First-principles data

Crystal	Space group	Method	Calculated electronic band gap [eV]
ordered Bi2Se0.5Te2.5	Imm2	DFT (LDA)	0.0
ordered Sn0.8Ge0.2Te	I4/mmm	MS0	0.0